Computed values

crystal  system  theory  remark  Ge segregation energy relative to the film centre, negative when favourable [eV per Ge]
vacuum-separated ZrO2 (010) slab containing 6 cation planes and constructed from the non-centrosymmetric orthorhombic structure (space group Pca2_1)  polar axis c, 2×1 cell, bare surfaces, 1 Ge substituting for Zr per 54 Å² cell, dopants in the second cation layer  r²SCAN+rVV10  this method missed its lab check  -0.349